Computed values

crystal; symmetry; case; method; remark; result
α-quartz SiO2; P3221, no. 154; pair made of fluorine in an interstitial position and aluminum incorporated on the silicon sublattice, net spin 1 μB at charge +1 and 0 μB at charge 0; DD-r²SCAN; the same atoms are lower as another defect; "transition level above valence band (+1/0) 1.72 eV; transition level below conduction band (+1/0) 8.86 eV"
SiBr3CH3(ads) → SiBr3(ads) + CH3(ads) on Mo/Si-terminated t-MoSi2(110); -; -; harmonic transition-state theory on RPBE//rev-vdW-DF2; -; "log10 of the forward rate constant in s⁻¹ (200 °C) -4.0; log10 of the forward rate constant in s⁻¹ (300 °C) -0.9; log10 of the forward rate constant in s⁻¹ (400 °C) 1.2; log10 of the backward rate constant in s⁻¹ (300 °C, per site at unit coverages) 3.1; log10 of the reaction probability per collision from the gas (300 °C) -12.2"
cyclo[C(CH2CH3)CH2CH2CH2CH] adsorbed on Al/Ru-terminated RuAl(110); -; -; r²SCAN+rVV10//rev-vdW-DF2; "the same calculation in rev-vdW-DF2 missed its lab check; the slab's lower magnetic state isn't used"; "adsorption energy (negative if bound) -1.60 eV; formation energy (against CH4(g) and H2(g)) 5.05 eV"
H–Si(100)(2×1) with one Si–H bond per dimer atom; -; "band of the antisymmetric C-H stretch of CH3 bonded to N (mixed with the antisymmetric C-H stretch of CH3 bonded to C; the higher in wavenumber of 2 such; 2 modes per cell) at the reacting site after the step Si-H* + Mo(NtBu)2(NMe2)2 → Si-Mo(NtBu)2(NMe2)* + HNMe2, 1.2 nm² cell"; r²SCAN+rVV10; the product may have lower forms; "mean length of the stretching bonds 1.091 Å; Cartesian force constant between the bond's two atoms (along the bond) 30.4 eV/Å²; share of the named motion in the band 76 %"
α-AlF3(11-20); -; ligand transfer F* + Al(CH3)3 → CH3* + AlF(CH3)2, which hands CH3 to a top Al atom (originally bonded to 5 F), 1.39 nm² cell; r²SCAN+rVV10; "this method missed its lab check on barriers; a higher saddle may lie on the way; a more strongly bound state lies off this path"; overall barrier (largest rise from any state to a later one, desorption included) 1.91 eV
GaN; -; pair made of a gallium vacancy defect and indium incorporated on the gallium sublattice, net spin 2 μB at charge +1 and 3 μB at charge 0; r²SCAN; "the same atoms are lower as another defect; may be a broken-symmetry spin state; the spin is unsure; such values missed their lab check"; "relaxation energy (charge +1, from the geometry of charge 0) 0.28 eV; Huang Rhys factor (charge +1, from the geometry of charge 0) 6.6; effective phonon energy (charge +1, along the +1/0 configuration coordinate) 28 meV; relaxation energy (charge 0, from the geometry of charge +1) 0.29 eV; Huang Rhys factor (charge 0, from the geometry of charge +1) 6.9; effective phonon energy (charge 0, along the +1/0 configuration coordinate) 28 meV"
α-quartz GeO2; P3121, no. 152; boron incorporated on the oxygen sublattice; HSE; the host's gap may be too narrow; transition level below conduction band (+1/-1) 1.19 eV
the gas-phase dissociative ionization e⁻ + ZrCl3(dmae) → ZrCl3 + dmae⁺ (rearranged) + 2 e⁻; -; dmae: 2-dimethylaminoethoxo; B2GP-PLYP-D3(BJ)//ωB97X-D3(BJ); not checked against measurements; thermochemical threshold energy at 0 K 10.43 eV
TiSi; Pnma, no. 62; Ti randomly substituted for Si, 12.0 per 100 lattice sites, or 24% of the Si sites, begun with parallel moments; GGA-PBEsol; "the lattice partly rebuilt itself on relaxing; a cell changed shape, which a film might not allow; relaxed without spin"; "root-mean-square displacement of the atoms from their lattice sites 0.29 Å; largest principal strain against the perfect crystal at equal volume (in any cell, uncertain by up to 2 points) 8.6 %"
amorphous Ga-Zn-O with Ga:Zn = 1:1; -; "O atom (of a hydroxyl; neighbours Ga at 1.88 Å (which has 5 O), Zn at 2.02 Å (4 O); H at 0.994 Å; 0.99 Å from the defect) at interstitial H (charge +1; as a hydroxyl; nearest metals Zn at 2.2 Å, Ga at 2.3 Å, Zn at 2.4 Å, Zn at 2.6 Å and Ga at 2.6 Å), 1 eV broadening, energy scale calibrated to ZnO's measured peak"; r²SCAN with a full core hole; "not checked against measurements; a learned potential made the glass"; peak cross-section of the O K-edge absorption (the only peak) 1.62 Mb
SiC; F-43m, no. 216; in shear on (110) along [1-10], other stresses relaxed; r²SCAN; -; "distance between the Si-C neighbours that the load stretches most (at 38.5% shear strain) 1.935 Å; distance between the Si-C neighbours that the load stretches most (at 42% shear strain) 1.943 Å; distance between the Si-C neighbours that the load stretches most (at 45.5% shear strain) 1.951 Å; distance between the Si-C neighbours that the load stretches most (at 49% shear strain) 1.958 Å; distance between the Si-C neighbours that the load stretches most (at 52.5% shear strain) 1.965 Å; distance between the Si-C neighbours that the load stretches most (at 56% shear strain) 1.966 Å"
ZnO; -; iridium incorporated on the zinc sublattice, charge +1, spin 1, about Cs symmetry, nucleus: Ir with 5 O at 2.01 to 2.14 Å, part of the defect and with the most spin; HSE; "transition-metal guests' couplings missed their lab check; much of the isotropic part may be the PAW potential's error; the PAW potential made test molecules' isotropic parts too large; the orbital term is left out, and may be large; the isotropic part lacks core polarization; in a test radical the isotropic part was over 25% off the all-electron value"; isotropic ¹⁹³Ir hyperfine coupling a -45.7 MHz
gaseous InF2(NH2); -; name: amidodifluoroindium; G0W0@ωB97X-D3(BJ)//ωB97X-D3(BJ); not checked against measurements; "binding energy of occupied level 8 (counted from the highest, with levels of like energy grouped) 25.4 eV; binding energy of occupied level 9 (counted from the highest, with levels of like energy grouped) 26.0 eV; binding energy of occupied level 10 (counted from the highest, with levels of like energy grouped) 27.6 eV; binding energy of occupied level 11 (counted from the highest, with levels of like energy grouped) 35.0 eV"
gas-phase metathesis reaction Pt(C5H7O2)2 + SiH2Cl2 ⟶ PtH(C5H7O2) + SiHCl2OC(CH3)(CHC(CH3)(O)); -; acac: acetylacetonate; PW6B95-D3(BJ)//ωB97X-D3(BJ); not checked against measurements; reaction enthalpy at 298 K 85.4 kJ/mol
one La atom inserted into a silicon-rich a-SiN:H network containing 13% hydrogen; -; Fermi level at mid-gap; HSE06 on r²SCAN geometries; "not checked against measurements; the glass is a bond-switching model"; most stable charge state 1 e
substitutional Al at a Si site of the coincidence interface joining Si-terminated NiSi2(111) to N-terminated TiN(111); -; one solute atom per 0.88 nm², matched at 7:12 surface cells, rotated by 10.9°, TiN strained by -2.8% and -2.8%; RPBE; "the same calculation in r2SCAN missed its lab check; an idealized interface, with no sites tried inside the TiN; the conductor would break within itself first; the fracture surfaces are metastable"; Rice-Wang change in the work of separation per solute atom (negative if embrittling) (solute on the NiSi2 fracture surface) 0.07 eV
rhombohedral LaAlO3; -; arsenic in an interstitial position; r²SCAN with HSE06 band edges; "a lower state may be missing; r2SCAN misplaces the host's 4f levels; the host's gap may be too narrow"; "transition level above valence band (+3/+1) 2.45 eV; transition level below conduction band (+3/+1) 2.87 eV; transition level above valence band (+1/-1) 3.95 eV; transition level below conduction band (+1/-1) 1.36 eV"
bulk solid phase of MgF2; P42/mnm; etch reaction MgF2(s) + Htfac(g) → MgF(tfac)(g) + HF(g) (tfac = trifluoroacetylacetonate); HSE06-D3(BJ)//r²SCAN+rVV10; only r2SCAN+rVV10 has a lab check's verdict; overall reaction energy per atom removed 3.34 eV
aq. reaction producing H2SO4 + SiH2(OH)(GeH3) from S(O)2(OH)(OOH) + SiH3(GeH3); -; undissociated molecules at 1 mol/L in pure water, no explicit solvent; ωB97M-V/SMD//B3LYP-D4; checked against only a few measurements; "Gibbs energy of reaction at 25 °C -429.4 kJ/mol; electronic energy of reaction -436.2 kJ/mol"
Sr-Ge co-doped h-BN-like AlN (12.5% Sr, 12.5% Ge of cation sites), constrained to be planar; -; stress-free, one quasi-random Al36Sr6Ge6N48 cell; DFT-LDA; not checked against measurements; "lattice constant a 3.397 Å; lattice constant c 4.294 Å"
hydroxylated monoclinic HfO2(001), with 7.6 bridging OH per nm²; -; "band of the antisymmetric Hf-O stretch of OH bonded to three Hf (mixed with the antisymmetric Hf-O stretch of OH bonded to two Hf; one mode per cell) at the reacting site after the step O-H* + HfCl4 → O-HfCl3* + HCl, 1.1 nm² cell"; r²SCAN+rVV10; "such values missed their lab check in r2SCAN+rVV10; the product may have lower forms; less sure, as it couples to atoms that were held"; "harmonic wavenumber 415 cm-1; harmonic wavenumber with D in place of H 380 cm-1"
(0001) surface of LaF3; -; reaction La* + 3 F* + 2 H2O(g) → La vacancy + LaF(OH)2(g) + 2 HF(g) at a top La atom (originally bonded to 9 F), 1.33 nm² cell; HSE06-D3(BJ)//r²SCAN+rVV10; r2SCAN+rVV10 missed its lab check on which materials etch; overall reaction energy per atom removed 7.25 eV
a-InGaZnO (In:Ga:Zn = 2:1:3); -; "O atom (neighbours Zn at 1.94 Å (which has 3 O), Zn at 1.97 Å (3 O), Zn at 2.01 Å (4 O), Zn at 2.06 Å (4 O); 3.24 Å from the defect) at an O vacancy (charge 0; the missing O was bonded to 2 In and 2 Zn; nearest metals In at 1.3 Å, Zn at 2.1 Å, In at 2.4 Å, Zn at 3.1 Å and Zn at 3.1 Å), 1 eV broadening, energy scale calibrated to ZnO's measured peak"; r²SCAN with half a core hole; "such values missed their lab check; a learned potential made the glass"; "onset of the O K-edge absorption (where the cross-section reaches 0.25 Mb) 531.76 eV; centroid of the O K-edge absorption (over 528 to 548 eV) 538.58 eV; peak energy of the O K-edge absorption (1st of 4 peaks) 535.2 eV; peak energy of the O K-edge absorption (2nd of 4 peaks) 537.0 eV; peak energy of the O K-edge absorption (3rd of 4 peaks) 539.2 eV; peak energy of the O K-edge absorption (4th of 4 peaks) 541.6 eV"
a-InGaZnO (In:Ga:Zn = 3:2:1); -; "O atom (of a hydroxyl; neighbours Ga at 1.90 Å (which has 4 O), In at 2.21 Å (6 O); H at 0.976 Å; 0.98 Å from the defect) at interstitial H (charge +1; as a hydroxyl; nearest metals Ga at 2.4 Å, Ga at 2.7 Å, In at 2.8 Å, Ga at 3.1 Å and Ga at 3.4 Å)"; LAK with a full core hole on r²SCAN geometries; "such values missed their lab check; a learned potential made the glass"; "shift of the onset of the O K-edge absorption (relative to the same atom without the defect) 1.82 eV; shift of the centroid of the O K-edge absorption (relative to the same atom without the defect) 0.49 eV"